Compound  Case  Method  Remark  Result
Ge  substitutional Hg atom (HgGe), at the measured lattice, charge -1, spin 1/2, about Cs symmetry, nucleus: Ge with 3 Ge at 2.42 to 2.45 Å and 1 Hg at 2.51 Å, 4.1 Å from the atom with the most spin, mean of 2 alike  DFT-HSE06  probably depends on the cell's size; sensitive to the k-mesh  Voronoi atomic spin population ρ 0.043 electrons; s-projected spin magnetization within the atom's PAW sphere 0.002 electrons; p-projected spin magnetization within the atom's PAW sphere 0.022 electrons; d-projected spin magnetization within the atom's PAW sphere 0.002 electrons
α-cristobalite SiO2(101) with 4.9 single silanols per nm²  band of the O-H stretch of weakly hydrogen-bonded OH bonded to Si (the higher in wavenumber of 2 such; 4 modes per cell), 1.6 nm² cell  r2SCAN+rVV10  not checked against measurements  I_IR per cell (E ⊥ surface) 14 km/mol
V_Si near the Al2O3/4H-SiC(0001) interface  interface 1: Al2O3 on the (0001) Si-polar face of 4H-SiC, site 5.9 Å into the 4H-SiC, 4 C neighbours  DFT-HSE06  one site in one model; this method missed its lab check  A_iso(C-13) at the site of maximum spin density, q = -2 60.6 MHz
CH3N(CH2)CH3(ads) → CH3N(CH2)CH2(ads) + H(ads) on Al-terminated NiAl(100)  -  RPBE//rev-vdW-DF2  -  transition-state energy relative to the adsorbed reactant 1.24 eV